[transition-state theory on r2SCAN+rVV10] OH-terminated amorphous SiO2 (4.1 OH nm⁻²), reaction C4H7O2* + H2O → nPrCOOH + OH* at a full inhibitor layer of butanoic acid (bound by nPrCOOH + OH* → C4H7O2* + H2O; 3.4 per nm²), 1.45 nm² cell, gas at 10 Pa (remark: this method missed its lab check on layers' densities and losses; a higher saddle may lie on the way; one patch of a glass that a learned potential made; the slab has a lower form): Arrhenius activation energy of the reaction from the adsorbed state at 250 °C = 0.93 eV, lg(A/s⁻¹) for the forward reaction of the adsorbed reactant, T = 250 °C = 12.0, log10 of the forward rate constant from the adsorbed state (s⁻¹) at 250 °C = 3.1, log10 kr (reverse reaction, kr in s⁻¹) at 250 °C = 1.9, log10 of the reactive uptake coefficient at 250 °C = -8.5
[transition-state theory on rev-vdW-DF2//r2SCAN+rVV10] pristine W(110), reaction Hf(NMe2)4 → Hf(NMe2)3* + NMe2* (Hf(NMe2)4 = tetrakis(dimethylamido)hafnium) at a full inhibitor layer of imidazole (bound by imidazole → C3H3N2* + ½ H2; 6.1 per nm²), 1.48 nm² cell, gas at 10 Pa (remark: not checked against measurements; from a constrained structure, not a true saddle; with estimated vibrations): log10 of the forward rate constant from the adsorbed state (s⁻¹) at 250 °C = -46.4
[transition-state theory on optB88-vdW//r2SCAN+rVV10] pristine Ru(0001), reaction CoCp2 → C10H9Co* + H* (by C-H scission; CoCp2 = bis(cyclopentadienyl)cobalt) at a full inhibitor layer of (dimethylamino)trimethylsilane (bound by SiMe3(NMe2) → SiC5H14N* + ½ H2; 1.9 per nm²), 1.57 nm² cell, gas at 10 Pa (remark: not checked against measurements; an unconfirmed saddle; assumes that the H is carried off; the inhibitors move aside, over an unknown barrier; with estimated vibrations): log10 of the net rate per site in s⁻¹ at 150 °C, ignoring competing reactions = 1.7, log10 of the net rate per site in s⁻¹ at 250 °C, ignoring competing reactions = 1.2, log10 of the net rate per site in s⁻¹ at 350 °C, ignoring competing reactions = 0.9
[transition-state theory on rev-vdW-DF2//r2SCAN+rVV10] disordered RuO2 layer on Ru(0001), with 3.8 OH per nm² (a model of ruthenium's native oxide), reaction Ti(NMe2)4 → Ti(NMe2)3* + NMe2* (Ti(NMe2)4 = tetrakis(dimethylamido)titanium), 1.57 nm² cell, gas at 10 Pa (remark: this method missed its lab check on sticking probabilities; includes a change of the surface's moments; includes a rearrangement of the surface; its electronic state is in doubt; one patch of a glass that a learned potential made; other bonds change too; the product can fall back, so it assumes a further step that takes 1 s; with estimated vibrations): log10 of the net rate per site in s⁻¹ at 150 °C, ignoring competing reactions = -7.7, log10 of the net rate per site in s⁻¹ at 250 °C, ignoring competing reactions = -6.3, log10 of the net rate per site in s⁻¹ at 350 °C, ignoring competing reactions = -5.5, log10 of the net rate per site in s⁻¹ at 450 °C, ignoring competing reactions = -6.8
[optB88-vdW//r2SCAN+rVV10] pristine Pt(111), MoO2Cl2 adsorbed on a full inhibitor layer of acetic acid (bound by AcOH → C2H3O2* + ½ H2; 7.2 per nm²), 1.67 nm² cell (remark: not checked against measurements): adsorption energy for molecular (undissociated) adsorption, negative if favorable = -0.64 eV
[r2SCAN+rVV10] pristine Cu(111), inhibitor layer of dichlorodimethylsilane (bound by SiMe2Cl2 → SiC2H6Cl* + Cl*), 1.48 nm² cell, 0.7 molecules per nm² (remark: this layer may not form): mean Si-Cu bond length to the surface = 2.48 angstrom, mean Cl-Cu bond length to the surface = 2.54 angstrom, mean charge of a molecule's largest adsorbed fragment from Bader analysis = -0.04 e, Δμ per cell vs. the uninhibited surface (positive for positive end outward) = 0.22 e Å
[transition-state theory on r2SCAN+rVV10] OH-terminated amorphous HfO2 (6.7 OH nm⁻²), reaction O-H* + Hf(OtBu)4 → O-Hf(OtBu)3* + tBuOH (Hf(OtBu)4 = tetrakis(tert-butoxo)hafnium) at a full inhibitor layer of (dimethylamino)trimethylsilane (bound by SiMe3(NMe2) + H* → SiC3H9* + C2H7N; 2.5 per nm²), 1.19 nm² cell, gas at 10 Pa (remark: not checked against measurements; a surface atom is drawn up, over an unknown barrier; an unconfirmed saddle; crowded by its periodic images; one patch of a glass that a learned potential made; the top may be a constrained point on the way into the layer; with estimated vibrations): lg(A/s⁻¹) for the forward reaction of the adsorbed reactant, T = 250 °C = 10.4, log10 of the forward rate constant from the adsorbed state (s⁻¹) at 250 °C = -2.9
[rev-vdW-DF2//r2SCAN+rVV10] (2×1)-reconstructed Si(100) with each dimer capped by one NH2 and one H (NH2 groups all on the same side of the row), reaction Ru(tmm)(CO)3 → Ru(tmm)(CO)2* + CO (Ru(tmm)(CO)3 = tricarbonyl(trimethylenemethane)ruthenium) at a full inhibitor layer of butanethiol (bound by BuSH + NH2* → C4H9S* + NH3; 3.4 per nm²), less one molecule per cell,, 1.18 nm² cell (remark: not checked against measurements): ΔE, separated reactants → adsorbed products = 1.13 eV
[transition-state theory on rev-vdW-DF2//r2SCAN+rVV10] bare TiN(100), reaction C4H3S* + H2 → thiophene + H* at a full inhibitor layer of thiophene (bound by thiophene → C4H3S* + ½ H2; 3.9 per nm²), 1.78 nm² cell, gas at 10 Pa (remark: r2SCAN+rVV10 missed its lab check on layers' densities and losses): Arrhenius activation energy of the reaction from the adsorbed state at 250 °C = 0.54 eV, log10 of the forward rate constant from the adsorbed state (s⁻¹) at 250 °C = 6.5, log10 kr (reverse reaction, kr in s⁻¹) at 250 °C = 7.8, log10 of the reactive uptake coefficient at 250 °C = -7.4
[r2SCAN+rVV10] 0.50 ML O/Mo(110) in the (2×1) phase (3-fold hollow sites), reaction Hf(NMe2)4 → HfC6H18N3* + C2H6N* (Hf(NMe2)4 = tetrakis(dimethylamido)hafnium) at a full inhibitor layer of butanethiol (bound by BuSH → C4H9S* + ½ H2; 5.0 per nm²), 1.82 nm² cell (remark: not checked against measurements; from a constrained structure, not a true saddle; the inhibitors move aside, over an unknown barrier): ETS − E(separated reactants) = 5.26 eV, transition-state energy relative to the adsorbed state = 5.97 eV
[transition-state theory on rev-vdW-DF2//r2SCAN+rVV10] β-Si3N4(0001) with 6.0 Si-H and 6.0 NH per nm², reaction Si-H* + Ru(dmbd)(CO)3 → Si-Ru(CO)3(dmbd·H)* (Ru(dmbd)(CO)3 = tricarbonyl(2,3-dimethylbutadiene)ruthenium), 1.50 nm² cell, gas at 10 Pa (remark: this method missed its lab check on sticking probabilities; with estimated vibrations): log10 of the forward rate constant from the adsorbed state (s⁻¹) at 250 °C = -5.4
[transition-state theory on rev-vdW-DF2//r2SCAN+rVV10] pristine Rh(111), reaction RuO4 → RuO3* + O*, 0.99 nm² cell, gas at 10 Pa (remark: this method missed its lab check on sticking probabilities; a bond of the adsorbed molecule is much longer than in the gas; a higher saddle may lie on the way; a lower path may exist; its electronic state is in doubt; r2SCAN+rVV10's magnetism here may be an artefact): Arrhenius activation energy of the reaction from the adsorbed state at 250 °C = 0.03 eV, log10 of the forward rate constant from the adsorbed state (s⁻¹) at 250 °C = 12.4
[transition-state theory on HSE06-D3(BJ)//r2SCAN+rVV10] amorphous MoO3 with 4.1 OH per nm² (a model of molybdenum's native oxide), carrying the product of O-H* + Ru(EtCp)(dmpd) → O-Ru(EtCp)* + Hdmpd, reaction Ru(EtCp)* + H2 → RuH(EtCp)* + H* (with that H on an atom that held the fragment), 1.46 nm² cell, gas at 10 Pa (remark: not checked against measurements; from a constrained structure, not a true saddle; one patch of a glass that a learned potential made; the precursor's own reaction is doubtful; the product can fall back, so it assumes a further step that takes 1 s; with estimated vibrations): log10 of the net rate per site in s⁻¹ at 150 °C, ignoring competing reactions = -4.9, log10 of the net rate per site in s⁻¹ at 250 °C, ignoring competing reactions = -5.2, log10 of the net rate per site in s⁻¹ at 350 °C, ignoring competing reactions = -6.0, log10 of the net rate per site in s⁻¹ at 450 °C, ignoring competing reactions = -6.6
[transition-state theory on HSE06-D3(BJ)//r2SCAN+rVV10] unpassivated a-Al2O3 slab without adsorbates, reaction Ru(dmbd)(CO)3 → RuC9H10O3* (in which its C bonds to the surface's O; Ru(dmbd)(CO)3 = tricarbonyl(2,3-dimethylbutadiene)ruthenium), 1.11 nm² cell, gas at 10 Pa (remark: r2SCAN+rVV10 missed its lab check on sticking probabilities; one patch of a glass that a learned potential made): Arrhenius activation energy of the reaction from the adsorbed state at 250 °C = 0.37 eV, log10 of the forward rate constant from the adsorbed state (s⁻¹) at 250 °C = 9.5, log10 kr (reverse reaction, kr in s⁻¹) at 250 °C = 7.2, log10 of the gross forward rate per site in s⁻¹ at 250 °C, not corrected for the reverse reaction = 4.1
[transition-state theory on rev-vdW-DF2//r2SCAN+rVV10] pristine Co(0001), reaction C5H14NSi* → CH3* + C4H11NSi* at a full inhibitor layer of (dimethylamino)trimethylsilane (bound by SiMe3(NMe2) → SiC5H14N* + ½ H2; 2.0 per nm²), 1.47 nm² cell (remark: r2SCAN+rVV10 missed its lab check on layers' densities and losses; the products may lie far above their lowest places; with estimated vibrations): log10 kr (reverse reaction, kr in s⁻¹) at 250 °C = 5.3
[optB88-vdW//r2SCAN+rVV10] bare C54-TiSi2(001), reaction Hf(NMe2)4 → C8H23HfN4* + H* (by C-H scission; Hf(NMe2)4 = tetrakis(dimethylamido)hafnium) at a full inhibitor layer of acetic acid (bound by AcOH → C2H3O2* + H*; 3.2 per nm²), less one molecule per cell,, 1.57 nm² cell (remark: not checked against measurements; the slab has a lower form): transition-state energy relative to the adsorbed state = 1.65 eV